Calculated properties

DFT (PBEsol) run on epsilon-iron monosilicide, biaxially strained by -4.5% in the (110) plane finished: volume = 10.1 Å³ per atom
SCAN+rVV10 run on Ti2SnSSe5 (Cm) finished: volume = 23.4 Å³ per atom
PET-OMat-S (machine-learned potential) run on Sc2RuRhCo4C2 (I4/mmm) finished: volume = 11.9 Å³ per atom
PET-OMAD-S (machine-learned potential) run on ordered In0.8Al0.2P0.6As0.4 (Imm2) finished: volume = 25.3 Å³ per atom
PET-OMat-S (machine-learned potential) run on ordered GeS0.25Se0.5Te0.25 (I-42m) (remark: doubtful: it relaxed to a cell whose proportions differ from the given one's by over 8%) finished: volume = 30.5 Å³ per atom
SOGGA run on Mg2ZrNi4Ge (P4/mmm) finished: volume = 13.6 Å³ per atom
DFT (PBEsol) run on Ti3Re8Al (P3m1), biaxially strained by -1.5% in the (0001) plane finished: volume = 15.6 Å³ per atom
DFT (PBEsol) run on In4Sn4BiSb3 (Pm) finished: volume = 28.8 Å³ per atom